DFT results

Formula, Symmetry, Case, Method, Remark, Electron effective mass [mₑ]
Ba2TiPbO6, P4mm, -, DFT (PBEsol), -, 0.44
InAlO₃, R3̄c, at the lattice parameters of YAlO₃, r2SCAN meta-GGA, -, 0.29
Na₄MoWO₈, F4̄3m, "uniaxial ε_[110] = +2.4%, ε_⊥ = 0", r2SCAN meta-GGA, doubtful, 7.89
vacancy-ordered double perovskite Cs2PtCl6, Fm-3m, -, WC, -, 0.88
YInAlN₃, P2₁, -, LDA (VWN), -, 0.38
YAlN2, Pm, -, DFT (PBEsol), -, 0.33
WMo3Se4Te4, Imm2, +0.75% biaxial strain in the (010) plane, rVV10, -, 0.59
W₂Mo₂S₃Se₅, P3m1, "biaxial ε_∥ = +1.5%, (0001) plane", GFN1-xTB (tight binding), -, 0.89
Sn₂AlTaO₆, P4/mmm, -, DFT (PBEsol), doubtful, 0.39
Al₆P₄AsSb, Cm, -, DFT (PBE), doubtful, 0.34
Sn₃S₂Se₄, -, "two-dimensional crystal, ε_biax = +0.8% in plane", optB88-vdW, doubtful, 0.35
HfSn₃S₈, C2/m, "biaxial ε_∥ = +0.5%, (100) plane", r²SCAN+D3(BJ), -, 0.48